Calculated properties

cubic LiBr(100)/hexagonal GaN(11-20) junction | r2SCAN+rVV10 | interfacial work of separation 1.25 J m⁻² | shortest interfacial contact distance 1.99 Å | interface dipole (ID) -0.808 eV